First-principles data

crystal; space group; case; functional; remark; result
TlHo3As4O16; P-4m2; -; G₀W₀@r2SCAN; 4f levels left out; calculated electronic energy gap Eg in the G0W0 approximation 4.63 eV
Si2O3Se; Ima2; (011) surface; r²SCAN; may be polar; surface energy σ 1.78 J m-2
Mo2ULi2O10(1 0 1) slab; P-1; -; r²SCAN; -; surface energy σ 0.35 J m-2
CuPt-ordered Ga2AsP; -; -; the study of doping limits (r2SCAN, against HSE06's band edges); -; "EC − EF at the n-type doping limit 0.00 eV; p-type doping limit relative to the valence band maximum -0.78 eV"
Al2MgC2; P4_2/nmc; -; HSEsol; -; "calculated minimum vertical gap between the valence and conduction bands 3.32 eV; mass per unit volume 2.68 g cm⁻³; energy above the convex hull of competing phases 123 meV/atom"
Sc2CdTe4; Fd-3m; -; r2SCAN+rVV10; -; "mass per unit volume 5.35 g cm⁻³; energy above the convex hull of competing phases 9 meV/atom; E_coh 3.99 eV per atom"
Sr2CuPaO6; P21/c; -; r²SCAN; -; first-step weight loss due to O2 release 1.4 %
perovskite TaKO3; -; neutral vacancy on the tantalum sublattice, Ta-rich; r²SCAN; -; E_f 16.36 eV